Computed values

Crystal & Space group & Case & Functional & Remark & Result & experiment \\
\hline
Au6In2Ge & C2/m & on the lattice of Au6In2Ag & HSE06 & - & density of electronic states g(E) within roughly 0.2 eV on either side of the Fermi level 0.285 states/eV per atom & - \\
Fe$_5$Al$_2$Si & Fmmm, orthorhombic & - & PBEsol & - & average volume per atom 10.8 Å3/atom & - \\
NbPdSi & Pnma, orthorhombic & biaxially strained by +2% in the (001) plane & LDA & - & density of electronic states g(E) within roughly 0.4 eV on either side of the Fermi level 0.571 states/eV per atom & - \\
ZrNi$_2$Ge & P6$_3$/mmc, hexagonal & biaxially strained by +2.4% in the (0001) plane & MS-PBEl & - & density of electronic states g(E) within roughly 0.2 eV on either side of the Fermi level 0.636 states/eV per atom & - \\
Ti$_3$SnC & Pm$\bar{3}$m, cubic & - & LDA & - & ΔE$_f$ -0.67 eV/atom & - \\
Ir$_3$Al$_3$Si & R$\bar{3}$m, rhombohedral & - & r2SCAN & - & average volume per atom 14.7 Å3/atom & - \\
TiV$_3$W$_8$ & P$\bar{4}$m2, tetragonal & - & LDA & - & calculated bandgap energy 0.00 eV & - \\
BeCd$_5$Te$_6$ & P3m1, trigonal & under biaxial strain of +2.4% in the (11$\bar{2}$0) plane, other dimensions fixed & PBEsol & - & effective mass of electrons 0.07 m0 & - \\
ZrTaCoSi$_2$ & I$\bar{4}$m2, tetragonal & - & PBEsol & - & average volume per atom 15.5 Å3/atom & - \\
Sc$_3$Hf$_2$ZrRu$_3$Ir$_3$ & Imm2, orthorhombic & biaxially strained by -0.75% in the (010) plane & r2SCAN & - & largest Sc–ligand distance in the first coordination shell 2.812 Å; strain component in the direction normal to (010) 0.639 % & - \\
MgCu$_2$SiS$_4$ & Pmn2$_1$, orthorhombic & biaxially strained by +0.5% in the (001) plane & PBEsol & - & effective mass of electrons 0.23 m0 & - \\
beta-HgS & F$\bar{4}$3m, cubic & - & LDA & - & ΔE$_f$ -0.45 eV/atom & formation enthalpy -0.278 eV/atom (metacinnabar, 298.15 K) \\
SrZrSbPO8 & Cm & - & SevenNet-0 (machine-learned potential) & without LO-TO splitting & highest-frequency Γ mode without LO–TO splitting 1076 cm-1 & - \\
ZrW$_2$Se$_8$ & P$\bar{3}$m1, trigonal & - & HSEsol & - & calculated lowest direct band-gap energy E$_{dir}$ 0.801 eV & - \\
Ca5Cd & C2/m & - & HSE06 & doubtful: it relaxed to a cell whose proportions differ from the given one's by over 8% & density of electronic states g(E) within roughly 0.2 eV on either side of the Fermi level 0.782 states/eV per atom & - \\
Sn$_6$S$_2$PoTe$_3$ & C2/m, monoclinic & - & HSE06 & doubtful: it includes the strain energy of another functional's geometry & ΔE$_f$ -0.24 eV/atom & - \\
C$_{12}$H$_{36}$Cl$_{12}$O$_6$S$_6$Tc$_3$ & P$\bar{1}$, triclinic & - & DD-RSH-CAM & - & magnetic moment per atom 0.12 Bohr magnetons per atom & - \\
TaMnNi$_6$ & P4/mmm, tetragonal & - & r2SCAN & - & average volume per atom 11.6 Å3/atom & - \\
Rb$_2$CaSe$_2$O$_8$ & R$\bar{3}$m, rhombohedral & - & PBEsol & without LO-TO splitting & highest-frequency Γ mode without LO–TO splitting 911 cm-1 & - \\
Ni$_6$Al$_5$Ge & Cmmm, orthorhombic & - & SOGGA & doubtful: it includes the strain energy of another functional's geometry & ΔE$_f$ -0.61 eV/atom & - \\
La$_2$Ir$_4$GaGe$_3$ & P$\bar{4}$m2, tetragonal & - & PBEsol & - & ΔE$_f$ -0.79 eV/atom & - \\
BaLaMn$_2$S$_5$ & P4/mmm, tetragonal & under 8 GPa & WC & - & average volume per atom 18.8 Å3/atom & - \\
Pb$_3$Hg$_2$S$_5$ & C2/m, monoclinic & - & SevenNet-l3i5 (machine-learned potential) & - & average volume per atom 25.5 Å3/atom & - \\
CrHfCN & P21/c & - & HSE12s & - & density of electronic states g(E) within roughly 0.4 eV on either side of the Fermi level 0.085 states/eV per atom; near-E$_F$ spin polarization 39.09 %; maximum site-projected spin moment 2.692 μ_B & - \\